DFT results

PBE predicts that orthorhombic Co2CuAl in Pmmm (on the lattice of Ta2CuAl) has a mean nearest-neighbor separation of 2.540 angstrom and a mean bond length between the Co site and its 12 nearest neighbours of 2.833 angstrom.
PBE gives Hf2TiN3 in P-3m1 (+4.5% biaxial strain in the (0001) plane) an atomic volume of 12 Å3/atom.
MACE-MPA-0 (machine-learned potential) predicts that B2 NiGa has a modulus of rigidity (Hill average) of 35.33 GPa, a polycrystalline Young's modulus (Hill) of 98.48 GPa, an elastic stiffness constant C11 of 168.4 GPa, an elastic stiffness constant C12 of 147.4 GPa, an elastic stiffness constant C44 of 74.63 GPa and a Poisson's ratio (Voigt–Reuss–Hill average) of 0.394.
SevenNet-l3i5 (machine-learned potential) predicts that Sr2TiMnO6 in P4/mmm (+0.8% biaxial strain in the (001) plane) (remark: not the ground state) has an E(ε) − E(0) of 1.201 meV atom⁻¹ and a mean in-plane stress σ∥ (positive = tensile) of 2.002 GPa.
WC gives orthorhombic IrNiSi2 in Pmn2_1 a DOS within ~0.2 eV of EF of 0.179 states/eV per atom.
LDA gives tetragonal InGaAl2Sb4 in P-4m2 an atomic volume of 29 Å3/atom.
HSE06@PBE gives a nanosheet of GeBiSbTe4 (remark: doubtful) an electron affinity χ of 4.7 eV.
MACE-MPA-0+D3(BJ) (machine-learned potential) predicts that monoclinic LiInBr2I2 in P2/m (remark: without LO-TO splitting) has a highest optical phonon frequency at Γ of 252 1/cm.
SevenNet-0 (machine-learned potential) predicts that monoclinic HfCoNiSi2 in C2 has a formation enthalpy of -0.8 eV atom⁻¹.
PBE predicts that tetragonal Ge2SnSe2Te in I4/mmm has a formation enthalpy of -0.2 eV atom⁻¹.
GW (G₀W₀@PBE) predicts that trigonal CdMg3S3Te in P3m1 has a theoretical bandgap of 2.2 eV.
PBEsol gives orthorhombic W2O3S3 in Cmm2 a unit-cell parameter a of 7.105 angstrom, a b-axis length of 8.878 angstrom, a length of lattice vector c of 6.113 angstrom, a mass density of 4.409 g/cm^3 and a mean nearest-neighbor separation of 1.973 angstrom.
PBEsol predicts that hexagonal WMo2SnSe8 in P-6m2 (remark: doubtful: it includes the strain energy of another functional's geometry) has a formation enthalpy of -0.5 eV atom⁻¹.
Experimentally, unstrained GaN (hexagonal, P63mc) has a band gap of 3.4 eV. HSE06@PBE gives wurtzite GaN in P63mc (+3.6% shear strain between [0001] and [11-20]) a theoretical minimum direct band gap of 2.827 eV.
PBEsol predicts that trigonal Ca2Mg4SbBi3 in P3m1 (on the lattice of Ca2Mg4AsBi3) has a theoretical minimum direct band gap of 0.946 eV.
PBE predicts that MgZn3Bi2S in P4/mmm has a minimum optical phonon frequency ω_min at the Γ point (imaginary modes negative) of -141.9 1/cm.